| Compound | Space group | Case | Functional | Principal ¹³C hyperfine value (smallest in size) [MHz] | Principal ¹³C hyperfine value (middle in size) [MHz] | Principal ¹³C hyperfine value (largest in size) [MHz] | Core-polarization part of the isotropic ¹³C hyperfine coupling [MHz] |
|---|---|---|---|---|---|---|---|
| 4H-SiC | P63mc | vanadium (V, which isn't a vacancy) on Si's site next to a vacancy of C, 4H polytype, charge +2, spin 1/2, on the hexagonal site of C and the quasi-cubic site of Si, about Cs symmetry, nucleus: C with 3 Si at 1.89 to 1.90 Å and 1 V at 2.06 Å, 2.06 Å from the atom with the most spin | HSE | -21.1 | -25.8 | -26.0 | 3.26 |
| diamond (carbon) | - | complex formed by a substitutional Al impurity and a substitutional Be impurity, charge 0, spin 1/2, about Cs symmetry, nucleus: C with 4 C at 1.53 to 1.55 Å, 2.41 Å from the atom with the most spin | HSE | 11.9 | 12.3 | 25.2 | -4.52 |